FrCuAs in C2/m, (010) surface plane, slab thickness = 8.3 Å / r2SCAN+SOC / density of electronic states g(E) within roughly 0.2 eV on either side of the Fermi level 0.943 states/eV per atom
CoCr2Se4 in C2/m / HSE06 / density of electronic states g(E) within roughly 0.2 eV on either side of the Fermi level 0.219 states/eV per atom / spin polarization near the Fermi level 85.13 % / largest atomic spin magnetic moment 3.194 μ_B
hcp Ba in P63/mmc, (10-10) surface, 7.5 Å film / optB88-vdW / density of electronic states g(E) within roughly 0.2 eV on either side of the Fermi level 1.940 states/eV per atom
Zr2Ta2Rh in I4/mmm / BLYP / density of electronic states g(E) within roughly 0.2 eV on either side of the Fermi level 0.975 states/eV per atom
AuAg2In in I4/mmm / OFR2 / density of electronic states g(E) within roughly 0.2 eV on either side of the Fermi level 0.306 states/eV per atom / average band velocity magnitude at E_F 11.26 10⁵ m/s
Mg3PtPd, (001) film, about 9 Å thick ({110} on the underlying tetragonal axes), with Li for the outermost Mg / HSE12s / density of electronic states g(E) within roughly 0.2 eV on either side of the Fermi level 0.284 states/eV per atom
MoNi2Zn in P4/mmm, (110) surface plane, slab thickness = 9.3 Å / HSE06 / density of electronic states g(E) within roughly 0.2 eV on either side of the Fermi level 0.486 states/eV per atom
Al, (001) film, ~12 Å thick, outermost Al replaced by Cu / PBEsol / density of electronic states g(E) within roughly 0.2 eV on either side of the Fermi level 0.363 states/eV per atom
SrRhGa3 in I4mm, (100) surface, 6.5 Å film / PBEsol / density of electronic states g(E) within roughly 0.2 eV on either side of the Fermi level 0.659 states/eV per atom
Sc2PdSi2, (100) film, about 13 Å thick (on the ordered crystal's own axes) / PBEsol / density of electronic states g(E) within roughly 0.2 eV on either side of the Fermi level 0.641 states/eV per atom
BaAu5 in P6/mmm, (10-10) surface plane, slab thickness = 4.0 Å / r²SCAN (remark: doubtful) / density of electronic states g(E) within roughly 0.2 eV on either side of the Fermi level 0.354 states/eV per atom
NiAuIn4 in P4/mmm, (101) surface, 11.0 Å film / HSE12 / density of electronic states g(E) within roughly 0.2 eV on either side of the Fermi level 0.410 states/eV per atom
Ir3Rh, (0001) film, about 11 Å thick, with Zn for the outermost Ir / r²SCAN (remark: doubtful) / density of electronic states g(E) within roughly 0.2 eV on either side of the Fermi level 0.888 states/eV per atom
Nb2PdSi2 in P4/mbm / WC / density of electronic states g(E) within roughly 0.2 eV on either side of the Fermi level 0.559 states/eV per atom
TaCuGe in Pnma, (001) surface plane, slab thickness = 14.7 Å / r²SCAN / density of electronic states g(E) within roughly 0.2 eV on either side of the Fermi level 0.377 states/eV per atom
Ti6Ir5 in Cmmm, (010) surface plane, slab thickness = 6.3 Å / PBEsol / density of electronic states g(E) within roughly 0.2 eV on either side of the Fermi level 0.734 states/eV per atom